DFT results

r2SCAN meta-GGA gives diaspore (AlO(OH)) (Pnma) a static permittivity of 8.